Relaxed structures from a DFT study of the reaction Si-CH3 + HBr → Si-Br + CH4 of one molecule with one Si-CH3 bond in organosilicate glass (SiCOH) with one methyl group to each Si (modelled as Si22C22O33H66)

They can include metastable forms, forms that only their symmetry keeps from distorting, and reference structures, such as a clean host or a free molecule. Many lattices were held, and may come from another functional. Learned potentials proposed many of the starting structures, and made any amorphous part.

A cell of the film with the gas or its products, at a minimum along the reaction's path (1 Br, 22 C, 67 H, 33 O and 22 Si atoms), relaxed in r2SCAN+rVV10:
145
Lattice="11.0894 -0.0019 -0.0105 -0.0254 12.0279 0.3979 -0.02 0.3939 12.4046" pbc="T T T"
H 0.885 2.022 0.13
Br 5.964 1.749 0.227
C 0.76 3.107 0.208
H 10.801 3.295 0.443
O 5.644 4.804 0.57
O 6.459 7.264 0.898
Si 6.676 8.9 0.902
H 4.293 9.556 0.956
O 3.449 3.433 1.07
O 3.916 6.693 1.19
Si 1.897 3.739 1.501
Si 5.422 6.158 1.468
Si 2.32 6.82 1.46
C 5.173 9.729 1.585
H 5.336 10.809 1.637
H 2.91 12.028 1.559
O 1.718 5.337 1.761
H 9.484 4.256 1.947
O 7.954 9.222 1.877
H 9.173 2.511 1.963
H 10.184 7.083 1.975
H 0.527 11.33 2.015
H 9.987 12.001 2.068
C 3.17 0.077 2.225
H 7.838 3.642 2.177
H 8.637 6.286 2.247
H 4.217 0.359 2.331
C 8.893 3.468 2.419
H 0.268 0.829 2.471
H 2.256 8.98 2.605
H 4.94 9.383 2.599
C 10.912 11.869 2.643
H 2.543 0.831 2.693
C 9.393 6.924 2.711
O 1.625 2.985 2.908
C 1.974 7.954 2.862
H 7.477 12.067 2.934
H 2.973 11.14 3.104
H 0.921 7.965 3.155
Si 8.664 8.544 3.174
C 5.628 5.785 3.257
H 6.123 0.695 3.422
H 4.968 4.952 3.53
H 6.648 5.51 3.542
H 9.824 6.388 3.558
H 2.561 7.665 3.742
O 9.844 9.511 3.698
H 5.345 6.651 3.866
C 6.951 12.045 3.896
H 6.572 11.027 4.035
Si 9.159 3.395 4.241
Si 10.509 10.915 4.164
O 7.538 8.401 4.351
Si 1.24 3.08 4.489
O 10.742 3.355 4.606
O 8.399 2.101 4.832
H 2.113 5.368 4.787
Si 8.113 0.511 4.857
O 8.528 4.698 4.98
O 0.703 10.539 5.093
O 9.496 11.751 5.113
H 4.13 11.986 5.121
O 1.571 1.637 5.155
H 4.657 1.59 5.177
H 3.295 4.146 5.283
C 2.23 4.408 5.301
H 10.395 7.365 5.526
C 4.215 0.662 5.558
H 0.095 5.8 5.77
Si 7.395 8.246 5.966
H 4.969 8.132 6.117
C 10.433 6.478 6.167
H 5.519 9.826 6.155
H 4.907 0.255 6.3
Si 2.552 0.964 6.27
Si 8.806 5.611 6.296
H 1.631 7.962 6.276
H 1.947 4.534 6.351
O 7.582 6.687 6.391
H 3.071 8.988 6.393
C 5.735 8.811 6.504
O 8.585 9.114 6.65
Si 1.047 10.308 6.67
O 7.443 12.19 6.704
C 2.083 8.799 6.816
H 10.776 6.795 7.156
O 1.86 11.611 7.206
O 2.695 1.971 7.545
O 8.762 4.662 7.611
H 5.66 8.806 7.598
O 10.795 10.177 7.566
H 3.453 6.032 7.787
H 4.656 4.741 7.891
H 2.199 8.503 7.861
Si 9.341 9.628 7.979
O 8.942 1.351 8.171
Si 7.808 12.226 8.286
H 5.816 1.435 8.478
C 4.152 5.528 8.463
O 0.358 1.923 8.742
O 8.466 10.787 8.69
C 6.284 0.509 8.833
H 4.911 6.253 8.772
Si 1.941 2.171 8.973
O 9.465 8.416 9.039
H 5.536 11.725 9.096
Si 8.985 4.785 9.22
Si 9.946 1.863 9.343
O 2.164 3.723 9.42
H 3.771 8.515 9.393
O 10.145 5.904 9.483
O 9.509 3.362 9.787
H 6.624 4.542 9.802
H 7.092 6.25 9.794
H 6.467 0.62 9.905
Si 3.245 4.826 9.902
Si 10.275 7.426 10.037
O 0.761 7.856 9.999
C 7.421 5.241 10.071
C 2.624 1.001 10.224
H 2.425 12 10.287
H 3.702 1.141 10.358
C 3.48 8.634 10.441
H 3.245 9.69 10.61
C 9.854 0.746 10.809
O 2.472 5.976 10.75
O 4.274 4.096 10.949
Si 2.069 7.548 10.911
H 9.987 11.729 10.92
H 6.128 9.927 10.986
H 4.344 8.374 11.063
H 7.784 9.32 11.077
H 2.148 1.123 11.201
H 7.532 5.207 11.159
H 8.868 0.822 11.282
H 10.597 1.01 11.566
H 0.936 3.942 11.631
C 7.03 9.905 11.607
H 7.405 10.933 11.667
H 8.576 7.265 11.826
C 9.642 7.495 11.757
H 9.819 8.466 12.23
H 10.181 6.74 12.339
Si 4.699 3.965 12.495
O 1.662 7.785 12.476

A cell of the film after the reaction, with the volatile product taken out (1 Br, 21 C, 63 H, 33 O and 22 Si atoms), relaxed in r2SCAN+rVV10:
140
Lattice="11.0894 -0.0019 -0.0105 -0.0254 12.0279 0.3979 -0.02 0.3939 12.4046" pbc="T T T"
Br 6.089 1.873 0.122
H 1.155 1.838 0.163
C 0.917 2.894 0.318
H 10.958 2.954 0.609
O 5.685 4.925 0.562
O 6.261 7.454 0.916
Si 6.468 9.087 1.009
O 3.587 3.433 1.124
O 3.791 6.632 1.21
H 4.089 9.606 1.331
Si 5.346 6.245 1.48
Si 2.031 3.579 1.605
Si 2.208 6.66 1.582
H 10.776 0.138 1.659
H 9.103 2.599 1.815
H 9.567 4.312 1.802
H 10.171 7.227 1.835
O 7.85 9.347 1.848
O 1.717 5.147 1.925
C 5.008 9.824 1.887
H 5.102 10.912 1.968
H 7.883 3.838 2.08
H 8.637 6.407 2.143
H 0.983 11.001 2.142
C 8.925 3.572 2.287
H 7.62 0.079 2.401
C 9.394 7.059 2.586
H 1.119 0.495 2.654
C 0.415 11.729 2.731
H 2.147 8.811 2.764
H 4.896 9.42 2.901
O 1.889 2.771 3.002
C 1.904 7.774 3.012
Si 8.647 8.66 3.088
H 6.241 0.671 3.337
C 5.608 5.874 3.262
H 9.843 6.53 3.429
H 0.87 7.75 3.363
H 6.648 5.645 3.515
H 4.995 5.011 3.552
O 9.821 9.653 3.572
H 2.549 7.484 3.85
C 7.106 12.066 3.779
H 5.306 6.726 3.881
H 6.781 11.033 3.937
Si 9.239 3.467 4.1
Si 10.679 10.903 4.143
O 7.567 8.447 4.297
O 10.83 3.382 4.413
Si 1.304 2.989 4.513
Si 8.27 0.58 4.719
O 8.467 2.186 4.707
H 2.222 5.252 4.843
H 4.508 1.566 4.946
O 8.649 4.781 4.851
O 9.705 11.918 4.95
H 3.94 11.975 4.89
O 0.686 10.32 5.201
C 4.132 0.616 5.345
O 1.458 1.567 5.283
H 3.329 4.01 5.448
C 2.274 4.299 5.38
H 10.482 7.43 5.495
H 0.201 5.87 5.709
Si 7.45 8.276 5.91
H 4.923 0.19 5.968
C 10.525 6.528 6.115
H 5.01 8.163 6.069
Si 8.904 5.646 6.204
H 5.581 9.844 6.154
Si 2.562 0.877 6.268
O 7.677 6.718 6.327
H 1.861 7.946 6.273
H 1.915 4.451 6.402
C 5.788 8.818 6.474
O 8.638 9.174 6.565
O 7.607 12.211 6.556
Si 1.052 10.21 6.782
H 10.851 6.825 7.116
C 2.04 8.678 7.066
H 3.109 8.907 7.085
O 1.927 11.507 7.224
O 2.836 1.854 7.545
O 8.856 4.639 7.476
H 5.718 8.783 7.568
O 10.784 10.21 7.668
Si 7.909 0.251 7.756
H 3.348 6.108 7.809
H 4.703 4.982 7.979
H 1.768 8.214 8.018
Si 9.302 9.65 7.959
O 9.108 1.305 8.05
H 5.935 1.628 8.183
C 4.069 5.69 8.521
C 6.352 0.713 8.62
O 8.385 10.797 8.637
O 0.512 1.791 8.758
H 4.705 6.508 8.874
H 5.569 11.955 8.922
Si 2.087 2.096 8.975
O 9.347 8.403 8.977
Si 9.004 4.701 9.098
Si 10.067 1.802 9.266
O 2.254 3.666 9.376
O 10.04 5.907 9.458
O 9.657 3.325 9.644
H 6.67 4.173 9.616
H 6.926 5.922 9.567
H 3.415 8.723 9.61
H 6.511 0.893 9.688
Si 3.187 4.873 9.914
C 7.367 4.972 9.887
Si 10.059 7.417 10.048
C 2.829 0.977 10.238
O 0.531 7.871 10.188
H 2.761 11.975 10.266
H 3.879 1.227 10.422
C 9.869 0.723 10.75
O 2.264 5.933 10.733
C 3.224 8.638 10.683
H 10.098 11.711 10.916
O 4.254 4.236 10.98
H 7.448 4.984 10.978
H 8.836 0.742 11.116
Si 1.843 7.476 11.056
H 2.994 9.64 11.063
H 5.73 10.133 11.142
H 2.301 1.014 11.195
H 4.141 8.296 11.172
H 7.463 9.761 11.154
H 10.514 1.06 11.566
H 8.118 7.325 11.555
C 9.196 7.482 11.659
C 6.651 10.213 11.73
H 1 3.812 11.767
H 6.876 11.28 11.833
H 9.349 8.438 12.169
H 9.583 6.691 12.309
Si 4.772 4.06 12.489
O 1.427 7.563 12.637

A cell of the film after the reaction, with the volatile product taken out (1 Br, 21 C, 63 H, 33 O and 22 Si atoms), relaxed in r2SCAN+rVV10:
140
Lattice="11.0894 -0.0019 -0.0105 -0.0254 12.0279 0.3979 -0.02 0.3939 12.4046" pbc="T T T"
Br 6.063 1.87 0.149
H 1.127 1.842 0.167
C 0.901 2.905 0.301
H 10.938 2.983 0.571
O 5.672 4.926 0.564
O 6.248 7.455 0.909
Si 6.45 9.088 1.018
O 3.564 3.447 1.129
O 3.778 6.633 1.212
H 4.071 9.598 1.361
Si 5.334 6.248 1.479
Si 2.003 3.592 1.597
Si 2.194 6.67 1.576
H 10.772 0.139 1.652
H 9.125 2.599 1.835
H 9.582 4.315 1.825
H 10.165 7.229 1.836
O 7.837 9.345 1.85
O 1.69 5.16 1.914
C 4.993 9.808 1.915
H 5.086 10.895 2.012
H 7.897 3.833 2.089
H 8.631 6.409 2.144
H 0.977 10.999 2.133
C 8.938 3.571 2.305
H 7.619 0.079 2.406
H 1.117 0.494 2.644
C 9.388 7.062 2.586
C 0.411 11.729 2.723
H 2.132 8.821 2.759
H 4.887 9.388 2.923
O 1.848 2.783 2.993
C 1.89 7.783 3.006
Si 8.639 8.662 3.089
H 6.239 0.672 3.341
C 5.6 5.878 3.261
H 9.836 6.533 3.43
H 0.856 7.758 3.358
H 4.987 5.015 3.55
H 6.64 5.648 3.513
O 9.809 9.66 3.567
H 2.535 7.493 3.844
C 7.103 12.066 3.783
H 5.298 6.729 3.881
H 6.778 11.033 3.942
Si 9.234 3.468 4.121
Si 10.674 10.907 4.137
O 7.562 8.444 4.298
Si 1.298 2.995 4.517
O 10.822 3.386 4.454
Si 8.269 0.579 4.723
O 8.457 2.187 4.721
H 2.224 5.257 4.831
O 8.637 4.783 4.866
O 9.707 11.927 4.944
H 3.951 11.98 4.885
H 4.536 1.559 4.965
O 0.682 10.323 5.193
C 4.144 0.61 5.348
O 1.472 1.571 5.277
H 3.338 4.015 5.425
C 2.282 4.305 5.368
H 10.479 7.425 5.509
H 0.194 5.862 5.716
Si 7.449 8.28 5.912
C 10.522 6.521 6.127
H 5.011 8.163 6.082
Si 8.897 5.647 6.218
H 5.576 9.847 6.153
Si 2.57 0.878 6.264
O 7.676 6.725 6.339
H 1.851 7.942 6.27
H 1.935 4.459 6.395
H 4.899 12.195 6.371
C 5.788 8.824 6.48
O 8.64 9.183 6.555
O 7.611 12.201 6.561
Si 1.054 10.212 6.773
H 10.854 6.817 7.127
C 2.04 8.68 7.055
H 3.11 8.907 7.061
O 1.929 11.508 7.216
O 2.846 1.853 7.543
O 8.844 4.64 7.49
H 5.722 8.796 7.574
O 10.787 10.211 7.663
Si 7.919 0.245 7.76
H 3.369 6.121 7.817
O 9.122 1.297 8.046
H 4.713 4.982 7.985
H 1.778 8.224 8.014
Si 9.307 9.648 7.953
H 5.959 1.638 8.2
C 4.083 5.693 8.529
C 6.367 0.717 8.63
O 8.391 10.791 8.642
O 0.524 1.787 8.753
H 4.725 6.503 8.889
H 5.577 11.966 8.929
Si 2.096 2.1 8.97
O 9.352 8.39 8.956
Si 9.005 4.692 9.112
Si 10.079 1.793 9.262
O 2.255 3.673 9.364
O 10.04 5.898 9.472
O 9.666 3.315 9.644
H 6.675 4.154 9.646
H 6.928 5.904 9.609
H 3.441 8.697 9.602
H 6.532 0.888 9.698
Si 3.188 4.876 9.914
C 7.374 4.952 9.917
Si 10.06 7.417 10.042
C 2.841 0.99 10.239
O 0.532 7.871 10.177
H 2.73 11.981 10.29
H 3.904 1.21 10.383
C 9.89 0.704 10.74
O 2.265 5.936 10.732
C 3.224 8.64 10.673
H 10.125 11.696 10.896
O 4.244 4.228 10.985
H 7.465 4.956 11.008
Si 1.843 7.481 11.048
H 2.98 9.65 11.02
H 8.859 0.714 11.11
H 2.347 1.063 11.211
H 4.133 8.317 11.192
H 7.435 9.802 11.162
H 5.699 10.154 11.161
H 8.116 7.347 11.546
H 10.536 1.039 11.557
H 1.008 3.805 11.744
C 9.193 7.503 11.652
C 6.619 10.235 11.748
H 6.832 11.304 11.866
H 9.349 8.463 12.153
H 9.577 6.717 12.31
Si 4.754 4.06 12.497
O 1.424 7.577 12.627

A cell of the film after the gas was taken out (22 C, 66 H, 33 O and 22 Si atoms), relaxed in r2SCAN+rVV10:
143
Lattice="11.0894 -0.0019 -0.0105 -0.0254 12.0279 0.3979 -0.02 0.3939 12.4046" pbc="T T T"
C 5.83 2.065 0.218
Si 4.725 3.535 0.163
H 0.947 1.778 0.281
O 1.334 7.12 0.317
C 0.793 2.857 0.377
H 10.836 3.015 0.635
O 5.553 4.862 0.632
O 6.159 7.383 0.993
Si 6.358 9.012 1.114
H 6.19 1.886 1.236
O 3.478 3.338 1.191
O 3.682 6.607 1.294
H 3.977 9.517 1.446
Si 5.228 6.174 1.545
Si 1.932 3.515 1.661
Si 2.1 6.603 1.663
H 8.963 2.524 1.908
H 9.42 4.238 1.893
H 10.056 7.133 1.936
O 1.626 5.083 1.993
O 7.741 9.272 1.952
C 4.896 9.734 2.003
H 4.986 10.821 2.098
H 10.61 12.06 2.118
H 7.739 3.769 2.184
H 8.512 6.327 2.233
H 0.868 10.925 2.217
C 8.781 3.497 2.382
H 0.971 0.433 2.71
C 9.273 6.97 2.681
C 0.284 11.648 2.798
H 1.976 8.746 2.856
H 7.442 12.069 2.887
H 4.785 9.319 3.012
O 1.75 2.699 3.054
C 1.775 7.699 3.103
Si 8.537 8.574 3.187
C 5.485 5.804 3.332
H 6.092 0.579 3.476
H 9.713 6.436 3.526
H 0.746 7.637 3.466
H 4.87 4.94 3.614
H 6.523 5.574 3.591
O 9.717 9.558 3.672
H 2.439 7.43 3.932
C 6.973 11.994 3.875
H 5.177 6.652 3.954
H 6.672 10.951 4.011
Si 9.112 3.39 4.193
Si 10.566 10.824 4.221
O 7.455 8.363 4.394
O 10.706 3.311 4.489
Si 1.183 2.922 4.569
Si 8.153 0.499 4.808
O 8.344 2.105 4.8
H 2.096 5.188 4.883
H 4.393 1.498 5.016
O 8.523 4.697 4.957
O 9.583 11.839 5.019
H 3.822 11.905 4.963
O 1.343 1.503 5.345
O 0.583 10.269 5.282
C 4.015 0.549 5.415
C 2.163 4.236 5.42
H 3.221 3.951 5.465
H 10.369 7.33 5.579
H 0.085 5.772 5.818
Si 7.341 8.198 6.007
C 10.41 6.437 6.212
H 4.904 8.094 6.165
H 5.478 9.774 6.246
Si 2.446 0.824 6.337
Si 8.786 5.564 6.307
O 7.565 6.641 6.431
H 1.729 7.88 6.375
H 4.78 12.151 6.439
H 1.828 4.387 6.451
C 5.682 8.748 6.57
O 7.499 12.121 6.648
O 8.536 9.096 6.65
Si 0.949 10.156 6.862
C 1.944 8.63 7.142
H 3.013 8.853 7.113
H 10.735 6.749 7.209
O 1.809 11.461 7.311
O 2.731 1.815 7.599
O 8.734 4.56 7.584
H 5.608 8.715 7.663
O 10.681 10.14 7.748
H 3.299 6.122 7.935
Si 9.206 9.566 8.043
O 9.027 1.217 8.116
H 4.663 5.006 8.083
H 1.707 8.191 8.115
Si 7.795 12.193 8.242
H 5.884 1.584 8.311
C 4.02 5.695 8.641
C 6.28 0.651 8.728
O 8.288 10.711 8.729
O 0.403 1.831 8.798
Si 1.982 2.108 9.019
H 4.647 6.509 9.015
O 9.262 8.309 9.048
H 5.477 11.914 9.028
Si 8.877 4.63 9.206
Si 9.971 1.742 9.332
O 2.174 3.678 9.392
O 9.94 5.812 9.565
H 6.523 4.179 9.734
H 6.837 5.915 9.654
H 3.324 8.687 9.713
H 6.46 0.807 9.797
O 9.473 3.228 9.758
Si 3.13 4.837 10.006
C 7.249 4.957 9.992
Si 9.973 7.334 10.132
C 2.705 0.997 10.303
O 0.446 7.784 10.259
H 3.784 1.163 10.38
H 2.52 11.982 10.408
C 9.863 0.611 10.785
O 2.208 5.886 10.844
C 3.113 8.611 10.783
H 10.171 11.63 10.914
O 4.157 4.129 11.052
H 7.327 4.994 11.083
Si 1.754 7.42 11.148
H 2.853 9.611 11.147
H 8.836 0.531 11.159
H 2.265 1.148 11.293
H 4.027 8.294 11.296
H 7.367 9.759 11.275
H 5.627 10.095 11.251
H 10.487 0.969 11.609
H 8.035 7.301 11.651
C 9.116 7.431 11.746
H 0.938 3.716 11.804
C 6.538 10.179 11.852
H 6.683 2.602 11.976
H 6.742 11.248 11.988
H 9.3 8.387 12.248
H 5.279 1.56 12.292
H 9.489 6.637 12.4

A cell of the film with the gas or its products, at a minimum along the reaction's path (1 Br, 22 C, 67 H, 33 O and 22 Si atoms), relaxed in r2SCAN+rVV10:
145
Lattice="11.9226 0.101 -0.072 0.0994 11.7058 -0.0318 -0.0716 -0.0326 11.9666" pbc="T T T"
O 2.39 3.595 0.236
O 4.783 4.678 0.156
O 6.281 11.71 0.331
O 4.59 2.102 0.427
Si 4.63 0.491 0.473
O 0.966 1.363 0.463
O 7.353 4.648 0.841
Si 3.898 3.514 0.853
Si 10.141 10.479 0.868
H 4.118 7.094 1.003
H 2.624 8.045 1.085
O 10.672 0.245 1.16
H 8.403 2.012 1.159
O 8.537 10.557 1.157
H 8.235 7.521 1.526
Si 11.862 1.238 1.634
H 0.545 5.371 1.638
H 2.637 6.368 1.639
C 3.225 7.289 1.605
Si 7.359 11.591 1.578
H 0.098 9.042 1.735
H 10.522 8.211 1.759
C 10.955 9.204 1.914
O 4.148 11.658 1.858
C 7.909 1.547 2.018
O 11.189 2.675 1.959
O 9.569 4.723 2.234
Si 8.009 5.17 2.228
H 7.086 2.203 2.319
C 7.847 6.995 2.403
H 6.795 7.277 2.515
C 3.898 3.648 2.684
C 0.373 5.13 2.692
H 8.628 1.513 2.841
Si 10.918 4.028 2.8
O 6.506 10.974 2.833
H 1.456 11.222 2.845
H 4.901 3.398 3.044
H 3.668 4.653 3.048
H 10.865 9.447 2.977
H 3.189 2.939 3.127
H 1.308 4.741 3.106
O 4.459 9.336 3.068
Si 4.895 10.882 3.1
C 0.82 0.429 3.158
H 0.126 6.058 3.219
H 8.383 7.357 3.287
Si 3.682 7.92 3.277
O 7.252 4.385 3.445
H 1.557 1.128 3.566
H 1.463 8.801 3.916
H 0.11 0.187 3.956
O 4.752 6.9 3.994
O 10.736 3.575 4.361
C 2.222 8.172 4.397
H 4.183 1.043 4.615
H 1.752 7.215 4.653
C 4.419 11.669 4.695
Si 7.11 4.436 5.062
H 9.579 8.64 5.069
H 11.348 8.83 5.148
H 3.474 11.247 5.053
H 6.02 2.244 5.26
H 2.505 8.652 5.342
H 6.436 9.088 5.338
H 4.833 3.556 5.435
O 6.764 5.97 5.47
Si 5.409 6.872 5.49
H 5.179 11.501 5.464
O 10.491 5.837 5.64
Br 8.639 0.488 5.72
C 5.852 3.242 5.676
O 8.533 4 5.739
Si 10.151 4.247 5.72
C 10.444 8.663 5.741
H 8.531 1.923 5.763
C 5.824 8.564 6.083
H 1.598 0.04 6.312
H 11.767 0.388 6.298
H 4.92 9.159 6.256
O 4.322 6.107 6.431
H 10.328 9.507 6.426
Si 10.552 7.087 6.682
H 5.93 3.162 6.767
C 0.762 0.3 6.968
H 6.392 8.517 7.017
H 0.915 1.324 7.321
C 10.823 3.5 7.254
H 10.573 2.439 7.351
H -0.013 3.505 7.39
H 3.748 1.2 7.649
O 11.932 6.957 7.556
O 9.292 6.903 7.7
H 2.086 4.338 7.825
O 0.873 9.307 7.795
Si 3.722 6.165 7.935
O 2.603 7.342 7.953
H 10.388 4.029 8.108
H 4.84 11.582 8.247
H 3.686 3.722 8.262
Si 0.756 10.829 8.345
C 2.987 4.55 8.411
Si 1.109 7.806 8.373
C 4.209 0.793 8.555
H 8.28 0.398 8.747
H 4.957 1.514 8.905
O 4.933 6.529 8.948
O 9.508 9.159 8.968
Si 8.87 7.662 9.077
O 7.253 7.779 9.104
O 11.27 11.122 9.059
H 5.916 3.861 9.39
O 1.992 11.039 9.383
H 2.712 4.554 9.471
H 4.749 9.511 9.629
C 8.502 0.077 9.77
H 7.638 3.932 9.793
Si 9.934 10.517 9.757
Si 2.958 0.469 9.869
Si 5.901 7.391 9.922
H 0.161 4.225 10.056
O 2.151 1.847 10.193
H 11.101 2.871 10.201
C 6.64 3.739 10.202
C 0.997 7.764 10.215
H 7.68 11.398 10.188
H 8.807 0.961 10.343
H 6.61 2.698 10.541
H 10.578 6.568 10.46
C 9.5 6.731 10.539
C 5.072 8.917 10.489
H 9.021 5.751 10.614
H 1.124 6.75 10.611
H 0.064 8.176 10.609
H 1.816 8.378 10.608
C 11.788 3.558 10.707
H 4.185 8.706 11.092
H 5.744 9.54 11.088
O 6.333 6.442 11.171
O 3.782 11.606 11.181
O 10.292 10.054 11.278
Si 1.322 2.535 11.414
H 11.24 4.042 11.521
H 9.303 7.268 11.472
Si 6.236 4.876 11.597

A cell of the film with the gas or its products, at a minimum along the reaction's path (1 Br, 22 C, 67 H, 33 O and 22 Si atoms), relaxed in r2SCAN+rVV10:
145
Lattice="11.9226 0.101 -0.072 0.0994 11.7058 -0.0318 -0.0716 -0.0326 11.9666" pbc="T T T"
O 4.627 4.774 -0.036
O 2.228 3.707 0.069
O 6.108 0.214 0.265
O 0.798 1.489 0.265
Si 4.532 0.617 0.396
O 4.404 2.22 0.435
Si 3.715 3.67 0.731
Si 10.085 10.66 0.72
O 8.463 10.698 0.956
O 10.553 0.423 1.132
O 7.012 4.703 1.111
H 3.067 8.777 1.098
H 4.61 7.91 1.19
H 8.381 2.149 1.297
H 3.092 7.033 1.397
Si 7.296 11.708 1.44
Si 11.776 1.419 1.507
H 11.955 9.301 1.495
H 0.294 5.582 1.643
H 8.079 7.545 1.567
C 3.603 7.975 1.619
H 10.457 8.37 1.578
C 10.889 9.36 1.746
O 11.137 2.87 1.845
O 4.093 11.702 1.767
C 7.825 1.616 2.073
O 9.332 4.698 2.328
H 6.994 2.259 2.382
Si 7.809 5.249 2.41
C 3.682 3.999 2.54
C 7.779 7.088 2.513
C 0.108 5.353 2.699
H 6.766 7.432 2.746
O 6.452 10.963 2.666
H 1.348 11.38 2.733
Si 10.769 4.125 2.8
H 3.312 5.005 2.759
H 10.794 9.591 2.812
H 8.495 1.491 2.931
H 4.702 3.942 2.94
C 0.81 0.65 3
H 3.057 3.28 3.079
H 11.693 6.373 3.117
Si 4.874 11.223 3.121
H 1.059 5.055 3.151
H 1.631 1.319 3.278
H 8.442 7.462 3.302
Si 3.675 8.333 3.43
O 7.069 4.561 3.696
O 4.216 9.867 3.661
H 1.267 8.767 3.845
H 0.157 0.538 3.871
H 7.659 10.687 3.917
H 5.171 1.736 4.137
O 4.771 7.34 4.131
O 10.704 3.571 4.334
H 1.743 7.133 4.343
C 2.062 8.18 4.319
C 4.723 0.795 4.471
H 3.692 1.001 4.779
Br 8.748 10.602 4.89
H 11.57 7.591 5.194
Si 7.203 4.829 5.299
H 5.273 0.456 5.356
H 9.813 7.369 5.396
H 2.154 8.517 5.359
O 6.725 6.351 5.606
O 8.772 4.754 5.688
Si 5.337 7.189 5.654
H 6.137 9.504 5.727
Si 10.134 3.879 5.828
H 5.173 3.594 5.946
C 10.753 7.578 5.919
H 0.187 11.304 5.934
H 6.621 2.578 6.109
H 1.944 11.219 6.104
H 9.213 1.621 6.162
C 6.226 3.59 6.244
H 10.678 8.577 6.358
C 5.627 8.838 6.428
O 4.227 6.312 6.471
O 11.187 4.827 6.633
C 1.022 11.539 6.602
C 9.819 2.32 6.749
H 4.679 9.306 6.718
H 0.962 0.921 6.755
H 10.74 1.803 7.032
Si 11.011 6.33 7.245
H 6.277 3.832 7.311
H 6.267 8.746 7.31
H 3.745 1.249 7.554
H 9.271 2.549 7.671
H 2.234 4.366 7.89
O 0.991 9.063 7.945
Si 3.902 6.154 8.058
H 8.244 11.301 8.079
H 3.856 3.697 8.153
O 0.43 6.513 8.201
Si 0.823 10.655 8.205
H 4.8 11.602 8.151
O 9.729 6.327 8.259
C 3.179 4.511 8.424
C 4.192 0.827 8.46
O 2.905 7.356 8.501
H 4.957 1.529 8.813
Si 1.351 7.718 8.787
O 11.278 11.053 8.771
O 5.3 6.37 8.864
O 9.909 8.824 9.029
O 7.591 7.601 9.187
C 8.468 11.316 9.151
O 1.973 11.084 9.272
Si 9.192 7.394 9.358
H 5.164 9.512 9.386
H 8.466 0.656 9.495
H 6.136 3.741 9.536
H 2.978 4.429 9.497
Si 10.005 10.374 9.523
H 7.614 10.887 9.686
Si 2.919 0.526 9.757
H 11.107 2.941 9.784
H 0.138 4.33 9.787
Si 6.149 7.314 9.879
O 2.111 1.903 10.061
H 7.797 3.913 10.129
C 5.302 8.893 10.277
C 11.721 3.628 10.378
C 6.764 3.703 10.431
C 1.141 7.967 10.6
H 4.312 8.708 10.704
H 6.725 2.685 10.835
H 0.142 8.32 10.869
H 1.858 8.725 10.936
H 5.88 9.474 11.004
C 9.606 6.804 11.055
H 1.347 7.041 11.149
O 10.293 10.336 11.122
O 3.726 11.693 11.096
Si 1.208 2.629 11.206
H 11.083 4.067 11.153
O 6.405 6.458 11.241
H 10.687 6.69 11.181
H 9.14 5.836 11.264
Si 6.159 4.914 11.684
H 9.245 7.512 11.806
